Computed values

Within TASK, oxygen vacancy with incorporated hydrogen near the interface between amorphous La₂O₃ and the amorphous SiO₂ beneath it (a-La₂O₃ side of interface 1, d = 3.1 Å) (remark: one site in one model; a metastable level in HSE06; the passivant doesn't stay bonded at the defect; includes a wider rearrangement of the stack; its depth differs with its charge; the same calculation in HSE06 missed its lab check) is found to have a +3/+2 CTL referenced to the VBM of amorphous La₂O₃ of 3.51 eV and a +2/+1 CTL referenced to the VBM of amorphous La₂O₃ of 1.36 eV.

Within r2SCAN+rVV10, aluminum-doped HfO₂ in the polar Pca2_1 phase, Al on 12.5% of cation sites with compensating V_O on 3.12% of O sites ((111)-oriented film at 0% epitaxial strain, biaxial, one Hf₂₈Al₄O₆₂ special quasirandom structure, uniform switching through the Pbcm phase, oxygen ions passing through the cation planes) (remark: not checked against measurements; a more distorted form of the stress-free polar phase is lower) is found to have a transition-state energy for polarization switching, relative to the initial polar state of 180.2 meV per formula unit, an energy difference between the reversed and initial states at fixed dopant positions of 18.2 meV per formula unit, a spontaneous polarisation along c, taken as half the switched charge of 84.2 μC/cm2 and a spontaneous polarization in the film thickness direction of 49.0 μC/cm2.

Within PBEsol + defect scattering theory, interstitial C next to a vacancy of Rh in Rh2Si (space group Pnma) (vacancy on the 4c Rh site whose nearest neighbor is Si at 2.39 Å) (remark: not checked against measurements) is found to have an orientationally averaged specific residual resistivity (dilute limit) of 61.4 μΩ cm per at.%.

Within ωB97M-V//ωB97X-D3(BJ), the homogeneous gas reaction in which ScH₂Cl and BH₃ swap ligands to yield ScH₃ and BH₂Cl (remark: not checked against measurements) is found to have a ΔH_rxn at 298 K of 129.0 kJ/mol, a Gibbs free energy change for the reaction at 100 °C and 1 bar of 129.3 kJ/mol, a Gibbs free energy change for the reaction at 200 °C and 1 bar of 129.5 kJ/mol, a Gibbs free energy change for the reaction at 300 °C and 1 bar of 129.6 kJ/mol and a Gibbs free energy change for the reaction at 400 °C and 1 bar of 129.7 kJ/mol.

Within HSE06+D3(BJ), a near-interfacial O_i defect in the a-HfO₂/single-layer MoS₂ heterostructure (0.1 Å into the monolayer MoS2 from interface 2, bonded to 3 Hf at charge +2, bonded to 3 Hf at charge -2) (remark: one site in one model; one charge is only metastable; includes a wider rearrangement of the stack; the defect moves or rebonds away from this site; its depth differs with its charge; this method missed its lab check; includes rebonding) is found to have a total mass-weighted displacement, 0/-1 of 11.8 amu^½ Å.

Within r2SCAN+rVV10, Se-substituted polar orthorhombic HfO₂ (Pca2_1) with Se on 1.56% of the anion sites (stress-free Hf₃₂O₆₃Se supercell, uniform polarization switching with interchange of the polar and nonpolar layers) is found to have a V_TS per cation of 35.45 Å³ and a calculated band gap E_g (at the transition state) of 4.1 eV.

Within rev-vdW-DF2//r2SCAN+rVV10, the reaction O2 → O* + O* (dissociative adsorption) on bare Al(111) (1.10 nm² cell) (remark: not checked against measurements) is found to have a reaction energy relative to the separated reactants of -8.50 eV and an energy of reaction from isolated reactants to product, at the best site identified of -9.17 eV.

the reaction MoH2Cp2* → MoH2(cyclo[CCHCHCHCH])(Cp)* + H* on Si-terminated tetragonal MoSi2(112) precovered with 6.1 Cl per nm² (1.65 nm² cell) was studied in r2SCAN+rVV10//rev-vdW-DF2 (remark: the same calculation in rev-vdW-DF2 missed its lab check on clean surfaces' barriers; the surface itself rearranges; includes a transfer of charge that depends on the cell, and is probably overstated; the layer rearranges into a higher form than its reference, and a lower one may exist; the search may have missed a lower arrangement of the layer; may include a further rebuilding of the surface), where its activation barrier relative to the adsorbed reactant equals 1.90 eV.

O diffusion along the coincidence interface of Mo(110) with Ru(0001) (matched at 15:16 surface cells, rotated by 24.7°, Ru strained by 3% and 0.9%) was studied in DFT (r2SCAN) (remark: this method missed its lab check; an idealized interface), where its energy of substitutional O relative to the lowest-energy O configuration there equals 0.48 eV and its excess energy of O on an interstitial site over the most favorable O configuration there equals 0.00 eV.

An O atom (bonded to Mo, and to Si of the surface; O-Mo 1.83 Å, O-surface Si 1.74 Å) of intact adsorbed MoO2Cl2 on p(2×2) asymmetric-dimer reconstruction of clean Si(100) (at a coverage of 0.85/nm²) was studied in HSE06 ΔSCF on r2SCAN+rVV10 geometries (remark: not checked against measurements; at best metastable, as a reacted form is lower; less sure, as electrons probably drifted into a level that the hole pulls down), where its chemical shift ΔE_b of the oxygen 1s binding energy relative to oxygen bonded to molybdenum in MoO₂Cl₂ vapour equals -2.35 eV.

an unsaturated bond on a Si atom bonded to three O atoms, close to the interface of SiO₂ on Si(001) (3.1 Å into the amorphous SiO2 from interface 1, total charge 0, reaction: Si-H + H2O → Si-OH + H2) was studied in r2SCAN + harmonic transition-state theory (remark: one path at one site in one model; only H's modes are counted; no tunnelling; not checked against measurements), where its forward-rate isotope ratio, H over D, at T = 125 °C equals 3.8, its forward-rate isotope ratio, H over D, at T = 400 °C equals 2.5, its H/D KIE for the reverse step at 125 °C equals 1.4 and its H/D KIE for the reverse step at 400 °C equals 1.7.

a regular Al-O bond near the interface of Al₂O₃-covered GaN(0001) (1.1 Å into the amorphous Al2O3 from interface 2, the N face, (000-1), of GaN against Al2O3, total charge 0, reaction: among the atoms of Al-O + HF, a step that breaks Al-O and O-H and forms Al-O and O-H) was studied in HISS (remark: one path at one site in one model; a more direct path may be much lower; not checked against measurements), where its activation barrier in the forward direction equals 2.60 eV and its reverse barrier equals 2.17 eV.

Within LAK on r2SCAN geometries, a Ga atom (bonded to 4 O; 3.51 Å from the defect) at an O vacancy (charge +2; the missing O was bonded to 2 Ga and 1 Zn; nearest metals Ga at 2.0 Å, Ga at 2.4 Å, Zn at 2.7 Å, Ga at 3.5 Å and Ga at 3.7 Å) in amorphous Ga-Zn oxide (Ga:Zn = 1:1) (remark: such values missed their lab check; a learned potential made the glass; the sign means little, as η is near 1) is found to have a ⁷¹Ga quadrupolar coupling constant C_Q of -10.2 MHz.

The complex formed by a Si atom occupying a Ga lattice site and an Al atom occupying a Ga lattice site in β-Ga₂O₃ (charge +1, at a 6-fold site of Ga and a 4-fold site of Ga, Cs symmetry, local vibrational mode: the 4th highest of 4, mostly of atoms other than the defect's Si and Al) was studied in DFT (r2SCAN) (remark: may lie within the host's longitudinal optical band), where its modal KE fraction (O neighbour, 1.66 Å from defect Si) equals 0.36, its kinetic energy distribution (KED) fraction for the most strongly contributing of 3 O atoms located 1.65 Å from the defect Si equals 0.18, its kinetic energy distribution (KED) fraction for the 2nd most contributing of 3 O atoms located 1.65 Å from the defect Si equals 0.18 and its mode kinetic energy fraction on O at 1.65 Å from the defect Si atom (3rd highest value among 3 such neighbors) equals 0.17.

Within DFT (r2SCAN), iron at the Σ3 (111)[1-10] symmetric tilt grain boundary in fcc copper (solute on the Cu site 2.1 Å away from the interface plane, boundary area of 0.66 nm² per solute atom) (remark: this method missed its lab check) is found to have a solute segregation energy, referenced to a substitutional site in bulk Cu (negative values favour segregation) of 0.00 eV.

a single Na adatom on the bare anatase TiO₂(101) surface was studied in transition-state theory on PBEsol with r2SCAN+rVV10's prefactor (remark: the same calculation in r2SCAN+rVV10 missed its lab check on barriers), where its hopping rate per path in the second easiest direction at 25 °C equals 0.00032 s⁻¹, its hopping rate per path in the second easiest direction at 100 °C equals 0.64 s⁻¹, its hopping rate per path in the second easiest direction at 250 °C equals 3600 s⁻¹ and its hopping rate per path in the second easiest direction at 400 °C equals 440000 s⁻¹.